Calculated properties

TiNb3W3Al (R3), -0.75% uniaxial strain along [11-20] | HSE06 | cell volume per atom: 16.4 Å3/atom
Ba$_2$IrCuAl$_4$ (Amm2, No. 38), (100) plane strained biaxially by -1.2% | r2SCAN | electronic DOS in a window of about ±0.2 eV centered on the Fermi energy: 0.487 states/eV per atom | total energy per atom referenced to zero strain: 2.545 meV/atom | average in-plane normal stress (+ tensile, − compressive): -1.339 GPa
Ti$_2$Pd$_2$GaSb (Ama2, No. 40), external pressure of 10 GPa | B3PW91 | calculated bandgap: 1.41 eV
Ba$_2$CoHgO$_4$ (P2/m, No. 10) | PBEsol | softest optical mode frequency at q = 0 (negative if unstable): 13.09 cm^-1
Sc$_2$Pt$_{11}$AuIn$_2$ (I4/mmm, No. 139) | PBEsol | a-axis lattice constant: 5.650 Å | unit-cell edge length c: 15.84 Å | density: 17.48 g/cm^3 | average distance from each atom to its closest neighbor: 2.800 Å
Ni$_2$Ge (dinickel germanide) (P$\bar{6}$2m, No. 189), lattice parameters set to Pt$_2$Ge values | HISS+SOC | electronic DOS in a window of about ±0.2 eV centered on the Fermi energy: 0.255 states/eV per atom
Ga$_2$Al$_4$P$_3$Sb$_3$ (P$\bar{4}$m2, No. 115) | PET-MAD-S 1.6+D3(BJ) (machine-learned potential) | formation energy per atom: -0.36 eV atom⁻¹
Pd$_6$PtGe$_4$ (P3m1, No. 156) | PBEsol | cell volume per atom: 16.0 Å3/atom